Calculated properties

Compound	Case	Functional	Remark	Result
attack of H2O2 on the oxidized titanium nitride surface model Ti(OH)3-NH2 in water that cleaves Ti–N and leaves O–O intact	1 M etchant, 3 more waters treated explicitly, bond from the metal to the incoming group forms first	ωB97M-V/SMD//B3LYP-D4	this method missed its lab check; includes the metal's uptake of water; the metal may hold too few waters	E_elec rel. to isolated reactants (TS4, Ti-N breaking) -73.4 kJ mol⁻¹
aqueous cleavage of the B-N bond of B(NH2)(OH)-NHB(NH2)2 (a cluster model of boron nitride) by water, assisted by H3PO4	associative attack at 1 molar etchant, with 3 more water molecules included explicitly	ωB97M-V/SMD//B3LYP-D4	this method missed its lab check	E_elec rel. to isolated reactants (TS4, B-N breaking) -79.0 kJ mol⁻¹; electronic energy of the product complex relative to the isolated reactants -136.0 kJ mol⁻¹
the aqueous oxidation of the Ge-Si bond of GeH(OH)2-SiH3 (a cluster model of SiGe) by H2O2 with HCl	3 further explicit waters, etchant at 1 mol/L, its parts already together, multistep oxidation	ωB97M-V/SMD//B3LYP-D4	this method missed its lab check	electronic energy of the fourth transition state relative to the separated reactants (Ge-O forms, O-O breaks and 2 H transfers) -4.1 kJ/mol; electronic energy of the product complex relative to the isolated reactants -512.4 kJ mol⁻¹
cleavage of the Ta–O bond by H2O2 (O–O bond retained) in water for the TaO(OH)2-OTaO(OH)2 cluster model of Ta2O5	1 M etchant, 3 more waters treated explicitly, bond from the metal to the incoming group forms first	ωB97M-V/SMD//B3LYP-D4	this method missed its lab check; includes the metal's uptake of water; the metal may hold too few waters; forms with a further bridge, which can be much lower, were left out	electronic energy of the fourth transition state relative to the separated reactants (Ta-O breaks and H transfer) -116.3 kJ/mol